formula & case & method & remark & thermodynamic threshold energy at 0 K [eV] \\
\hline
gas-phase TaCl3⁺ production via e⁻ + TaCl3(OH) → TaCl3⁺ + OH + 2e⁻ & - & ωB97M-V//ωB97X-D3(BJ) & not checked against measurements & 12.50 \\
CBrI2⁺ formation from gas-phase CClBrI2 (e⁻ + CClBrI2 → CBrI2⁺ + Cl + 2e⁻) & - & ωB97M-V//ωB97X-D3(BJ) & - & 10.48 \\
gas-phase dissociative ionization e⁻ + Ge(NMe2) → Ge + NMe2⁺ + 2 e⁻ & - & r²SCAN-D4//ωB97X-D3(BJ) & not checked against measurements; an atom's spin-orbit lowering may be too small; a ground state's spin is unsure; the ion is taken intact, though it has a lower isomer & 11.74 \\
gas-phase dissociative electron attachment e⁻ + Co(MeCp)(CO) → Co(MeCp)⁻ + CO & - & r²SCAN-D4//ωB97X-D3(BJ) & not checked against measurements & 1.69 \\
polar dissociation of an isolated TiCl(OH)2 molecule to TiCl(OH)⁺ and OH⁻ by electron impact & - & B2GP-PLYP-D3(BJ)//ωB97X-D3(BJ) & not checked against measurements & 10.73 \\
the gas-phase dissociative electron attachment e⁻ + SbCl4 → SbCl3 + Cl⁻ & - & ωB97M-V//ωB97X-D3(BJ) & not checked against measurements & -2.71 \\
gas-phase ion-pair formation e⁻ + SiH2(NMe2) → SiH(NMe2)⁺ + H⁻ + e⁻ & - & B2GP-PLYP-D3(BJ)//ωB97X-D3(BJ) & not checked against measurements & 9.55 \\
CoI2⁺ formation from gas-phase CoOI2 (e⁻ + CoOI2 → CoI2⁺ + O + 2e⁻) & - & B2GP-PLYP-D3(BJ)//ωB97X-D3(BJ) & not checked against measurements; a ground state's spin is unsure & 11.13 \\
electron-impact ion-pair formation from gas-phase SiCl(NCO) giving Si(NCO)⁺ and Cl⁻ & - & B2GP-PLYP-D3(BJ)//ωB97X-D3(BJ) & not checked against measurements & 7.75 \\
the gas-phase ion-pair formation e⁻ + HiPr-fmd → (CH3)2CHNHCHNC(CH3)2⁺ + H⁻ + e⁻ & parent molecule: N,N'-diisopropylformamidine & B2GP-PLYP-D3(BJ)//ωB97X-D3(BJ) & not checked against measurements & 8.23 \\
gas-phase dissociative ionization e⁻ + SnMe2(tBu) → SnMe(tBu)⁺ + CH3 + 2 e⁻ & - & r²SCAN-D4//ωB97X-D3(BJ) & not checked against measurements & 8.62 \\
gas-phase ion-pair formation e⁻ + SiH3(StBu) → SiH2(StBu)⁺ + H⁻ + e⁻ & - & ωB97M-V//ωB97X-D3(BJ) & not checked against measurements & 9.62 \\
dissociative attachment process e + ZrH3(SH) → H⁻ + ZrH2(SH) in the gas phase & - & B2GP-PLYP-D3(BJ)//ωB97X-D3(BJ) & not checked against measurements & 2.47 \\
the gas-phase dissociative ionization e⁻ + ZrCpF3 → ZrF3 + Cp⁺ + 2 e⁻ & - & PBE0-D3(BJ)//ωB97X-D3(BJ) & not checked against measurements & 12.34 \\
the gas-phase dissociative electron attachment e⁻ + TaCl5(OH2) → TaCl5⁻ + H2O & - & ωB97M-V//ωB97X-D3(BJ) & not checked against measurements & -1.98 \\
electron-impact ion-pair formation from gas-phase BFBr giving BF⁺ and Br⁻ & - & CCSD(T)//ωB97X-D3(BJ) & not checked against measurements & 9.77 \\